Calculated properties

The reaction O-H* + Si2Cl6 → O-Si(SiCl3)Cl2* + HCl (first ligand exchange; SiCl3 = trichlorosilyl) on α-quartz SiO2(10-10) with 7.6 vicinal silanols per nm² (A_cell = 1.31 nm²) was studied in transition-state theory on rev-vdW-DF2//r2SCAN+rVV10 (remark: r2SCAN+rVV10 missed its lab check on barriers), where its decadic logarithm of the rate of passage over the barrier (s⁻¹ per empty site) starting from gas at 1 Torr and 100 °C equals -3.4, its decadic logarithm of the rate of passage over the barrier (s⁻¹ per empty site) starting from gas at 1 Torr and 200 °C equals -2.8, its decadic logarithm of the rate of passage over the barrier (s⁻¹ per empty site) starting from gas at 1 Torr and 300 °C equals -2.4, its decadic logarithm of the rate of passage over the barrier (s⁻¹ per empty site) starting from gas at 1 Torr and 400 °C equals -2.1, its log10 of the first-order rate constant in s⁻¹ for barrier crossing from the adsorbed state at 100 °C equals 3.2 and its log10 of the first-order rate constant in s⁻¹ for barrier crossing from the adsorbed state at 200 °C equals 5.0.
The reaction N2H4 → NHNH2* + H* (dissociative adsorption) on bare Cu(111) (0.88 nm² cell) was studied in transition-state theory on RPBE//r2SCAN+rVV10 (remark: r2SCAN+rVV10 missed its lab check on barriers), where its decadic logarithm of the rate per available site in 1/s, from the gas phase over the barrier, at 1 Torr and 100 °C equals -15.0, its decadic logarithm of the rate per available site in 1/s, from the gas phase over the barrier, at 1 Torr and 200 °C equals -11.5, its decadic logarithm of the rate per available site in 1/s, from the gas phase over the barrier, at 1 Torr and 300 °C equals -9.2 and its decadic logarithm of the rate per available site in 1/s, from the gas phase over the barrier, at 1 Torr and 400 °C equals -7.5.